Simulation summary

Calculations on Si substituting for Ti at the (131) twin boundary in C54 TiSi2 (1.37 solute atoms per nm², with a the shortest axis and c the longest) with DFT (r2SCAN) (remark: not checked against measurements) yield a minimum E_seg with respect to an equivalent bulk TiSi₂ site (negative if bound) of -1.22 eV.